Q: What does rev-vdW-DF2 give for the V-Mn-Fe-Al compound VMnFeAl (F-43m)?
A: The calculated band-gap energy is 0.00 eV.

Task: estimate the MS-B86bl result for the Ta-W-Pd compound Ta5W4Pd (P4/mmm).
Answer: density of electronic states g(E) within roughly 0.4 eV on either side of the Fermi level 0.752 states/eV per atom

Task: estimate the DFT-LDA result for the Y5GeTe4(001) surface (I4/m) (9.0 Å thin film).
Answer: density of electronic states g(E) within roughly 0.2 eV on either side of the Fermi level 0.456 states/eV per atom

Q: What does r²SCAN+D3(BJ) give for a 2D slab of Ga2SeS (R3m) (number of layers: 2) (remark: doubtful)?
A: The VBM depth below vacuum is 5.72 eV.

Q: What does DFT-LDA give for a (001)-oriented surface of magnesium nickel oxide MgNiO3 (Pnma) (4.9 Å thin film)?
A: The calculated band-gap energy is 0.32 eV.

Q: What does PET-MAD-S 1.6 (machine-learned potential) give for Pd7AlGe2 (I4/mmm)?
A: The modulus of rigidity (Hill average) is 59.35 GPa, the modulus of elasticity (Hill average) is 157.6 GPa, the stiffness matrix element C11 is 221.6 GPa, the stiffness matrix element C12 is 115.2 GPa, the stiffness matrix element C13 is 122.7 GPa and the stiffness matrix element C33 is 204.1 GPa.

Task: estimate the DFT (PBEsol) result for the t-tellurium(0001) surface (11.9 Å thin film).
Answer: conduction band minimum below the vacuum level 5.03 eV
In experiments on Te (P3121), the electron affinity is 4.6 eV.

Q: What does HSE06 hybrid DFT give for La3SO3 (R-3)?
A: The lattice parameter a is 6.988 Å, the c-axis length is 20.72 Å, the mass density is 5.650 g/cm3, the mean distance to the closest neighbouring atom is 2.492 Å and the average distance d_avg from S to the 6 nearest atoms is 3.027 Å.

Task: estimate the HSE06 hybrid DFT result for Ta at the Sc position (Ta_Sc) in Sc-Ni-Al compound ScNi2Al2 (P4/nmm) (1 out of 8) (remark: doubtful: it includes the strain energy of another functional's geometry).
Answer: energy of substitution 1.62 eV

Task: estimate the AM05 result for a neutral Ti-on-Ga antisite in TiRhPdGa (I-4m2) (32-atom cell) (remark: doubtful: the average over energy may be far from the value at the Fermi level itself, and can even change the other way).
Answer: density of electronic states g(E) within roughly 0.4 eV on either side of the Fermi level 0.598 states/eV per atom

Task: estimate the HISS+SOC result for the (010) surface of Rb4Au2O (C2/m) (10.8 Å film).
Answer: calculated band-gap energy 1.68 eV

Task: estimate the HSE06 hybrid DFT result for Fe at the Ni position (Fe_Ni) in ytterbium nickel borocarbide (I4/mmm) (10% Fe-doped).
Answer: density of electronic states g(E) within roughly 0.4 eV on either side of the Fermi level 0.296 states/eV per atom

Task: estimate the PBEsol+DMFT result for Te substituting for As in BaMn2PAs (I4mm) (1 in 5).
Answer: largest lasting magnetic moment of any d shell in the paramagnetic regime 3.757 Bohr magnetons and largest unscreened (instantaneous) d-shell local moment 3.877 Bohr magnetons

Q: What does HSE06 hybrid DFT give for the vanadium gold aluminum carbide V4AuAlC2 (P-6m2) (remark: doubtful: it includes the strain energy of another functional's geometry)?
A: The formation enthalpy is -0.55 eV per atom.

Q: What does rev-vdW-DF2 give for Ge at the Ga position (Ge_Ga) (site 2 of 2) in indium gallium aluminum antimonide InGaAl2Sb4 (Amm2) (1 out of 4) (remark: doubtful: it includes the strain energy of another functional's geometry)?
A: The energy of substitution is 0.87 eV.

Task: estimate the PET-MAD-S 1.6 (machine-learned potential) result for Ag at the Rh position (Ag_Rh) in Rh-Sn compound RhSn2 (I4/mcm) (1 out of 8).
Answer: energy of substitution 1.52 eV

Q: What does r²SCAN+D3(BJ)-ATM give for the (100) surface of SrGaAlSe4 (P4/nbm) (7.7 Å film)?
A: The specific surface energy is 0.34 J/m^2.

Q: What does r2SCAN meta-GGA give for the Pd-Ga-Al compound Pd6Ga8Al (R-3)?
A: The atomic volume is 16.1 Å³/atom.

Task: estimate the PET-OMat-S (machine-learned potential) result for Cu at the Ni position (Cu_Ni) in Mo-Pt-Ni compound MoPtNi4 (F-43m) (1 out of 16).
Answer: energy of substitution 0.31 eV

Task: estimate the DFT (PBEsol) result for Zn at the Ni position (Zn_Ni) in manganese nickel nitride MnNiN2 (I-42d) (1 out of 8).
Answer: energy of substitution 0.28 eV

Task: estimate the vdW-DF-cx result for a neutral Zn-on-Cu antisite defect (Zn_Cu) (site 2 of 3) in calcium copper zinc germanide Ca2Cu4ZnGe3 (P-4m2) (30-atom simulation cell).
Answer: density of electronic states g(E) within roughly 0.4 eV on either side of the Fermi level 0.390 states/eV per atom

Task: estimate the MACE-MPA-0 (machine-learned potential) result for the Co-Pt-Ni compound CoPt3Ni4 (C2).
Answer: atomic volume 12.9 Å³/atom

Task: estimate the PBEsol+DMFT result for a (010) slab of Mg-Ni compound MgNi5 (film thickness ~11 Å).
Answer: calculated band-gap energy 0.00 eV

Task: estimate the r²SCAN+D3(BJ) result for Mo at the Ta position (Mo_Ta) in tantalum(IV) sulfide (R-3m) (1 out of 8).
Answer: energy of substitution 1.52 eV